{"compound": "InGa2TeSe2", "space_group": "P3m1, No. 156", "system": "external pressure of 2 GPa", "method": "LDA", "remark": "doubtful: the gap is so narrow that the bands may be crossed or inverted", "calculated lowest direct bandgap [eV]": 0.105}
{"compound": "MgSc2Se2Te2", "space_group": "C2", "system": "on the lattice of MgAl2Se2Te2", "method": "HSE03", "calculated lowest direct bandgap [eV]": 2.163, "hole eff. mass (directional harmonic avg.) [m0]": 1.395}
{"compound": "In2Al4As5Sb", "space_group": "P3m1, No. 156", "method": "HSE06", "calculated lowest direct bandgap [eV]": 1.147}
{"compound": "Tl2InBr4Cl", "space_group": "I4mm", "system": "on the lattice of Cs2InBr4Cl", "method": "r2SCAN", "calculated lowest direct bandgap [eV]": 3.305}